First-principles data

1. Cs2AgGaBr6 (P4/mmm, #123): HSEsol computed E_gap 0.62 eV
2. LiAgF5 (P4/n, #85): DFT-r2SCAN computed E_gap 0.20 eV